First-principles data

Task: estimate the rev-vdW-DF2 result for a 2D sheet of WTe₂ (tungsten telluride).
Answer: formation energy per atom 0.0 eV/atom

Q: What does HSE06+D3(BJ) give for a 2D sheet of InGaSSe (180°-twisted bilayer, Se-on-In stacking) (remark: doubtful)?
A: The electron affinity χ is 4.5 eV.

Q: What does PBEsol give for trigonal NbWMo₂C₂Si₂ (space group P3m1, No. 156) (superlattice period 2 + 2)?
A: The formation energy per atom is -0.2 eV/atom.

Q: What does PET-OMat-S (machine-learned potential) give for orthorhombic Pb₂HfTiN₄ (space group Pmc2₁, No. 26) (superlattice period 2 + 2)?
A: The Hill shear modulus is 33.21 GPa, the polycrystalline Young's modulus (Hill) is 87.01 GPa, the ν_H is 0.310, the longitudinal sound speed in the polycrystalline material is 3.799 km s⁻¹, the transverse elastic wave velocity in the polycrystal is 1.993 km s⁻¹ and the elastic Debye temperature θ_D is 256.6 K.

Q: What does MACE-MPA-0 (machine-learned potential) give for Nb2AsP (space group Pmm2) (1 + 1 superlattice)?
A: The Hill shear modulus is 97.79 GPa, the polycrystalline Young's modulus (Hill) is 250.7 GPa, the ν_H is 0.282, the longitudinal sound speed in the polycrystalline material is 6.628 km s⁻¹, the transverse elastic wave velocity in the polycrystal is 3.653 km s⁻¹ and the elastic Debye temperature θ_D is 475.8 K.

Task: estimate the PBEsol+D3(BJ) result for a 2D sheet of BiSbSe₂Te (bilayer, parallel stacking, Se over Se).
Answer: electron affinity χ 4.6 eV

Q: What does HSE03 give for a 2D sheet of SnZnSe₂ (remark: doubtful)?
A: The electron affinity χ is 4.8 eV.

Task: estimate the vdW-DF-C09 result for a 2D sheet of PtO₂ (platinum(IV) oxide) (two monolayers stacked with a 180° twist, oxygen above oxygen).
Answer: interlayer binding energy of the bilayer 0.356 J m-2

Q: What does PBE+D3(BJ) give for a sheet of GaTe (two layers, parallel, Te over Te)?
A: The computed smallest direct gap is 1.543 eV.

Task: estimate the r²SCAN result for hexagonal lanthanum(III) bromide (space group P6₃/m, No. 176).
Answer: unit-cell parameter a 8.067 Å, cell length c 4.508 Å, calculated density 4.950 g cm⁻³, average nearest-neighbour interatomic distance 3.101 Å and average distance from Br to its 3 nearest neighbors 3.132 Å
In experiments on it, a = 7.97, c = 4.51 Å (Y(OH)3 type) and the density is 5.1 g/cm³ (hexagonal, 298 K).

Q: What does PBE+D3(BJ) give for a 2D sheet of BiSbS₃?
A: The unit-cell parameter a is 3.934 Å, the average nearest-neighbour interatomic distance is 2.734 Å and the thickness between the outermost atoms is 6.579 Å.

Task: estimate the PET-MAD-S 1.6 (machine-learned potential) result for trigonal InGaB₂P₂Sb₂ (space group P3m1, No. 156) (superlattice period 1 + 1).
Answer: V/N 20 Å³ per atom

Q: What does PET-MAD-S 1.6+D3(BJ) (machine-learned potential) give for orthorhombic ScInGaN₃ (space group Imm2, No. 44)?
A: The formation energy per atom is -0.8 eV/atom.

Q: What does r²SCAN give for orthorhombic CsSnIClBr (space group Pmm2, No. 25) (superlattice period 2 + 2)?
A: The V/N is 42 Å³ per atom.

Task: estimate the rev-vdW-DF2 result for trigonal TiSnS₂TeSe (space group P3m1, No. 156) (superlattice period 2 + 2).
Answer: mean density of states in a window of roughly ±0.4 eV centred on E_F 0.351 states/eV per atom

Q: What does SCAN give for cubic Ag (elemental silver) (space group Fm3̄m, No. 225) (remark: doubtful)?
A: The mean density of states in a window of roughly ±0.4 eV centred on E_F is 0.255 states/eV per atom.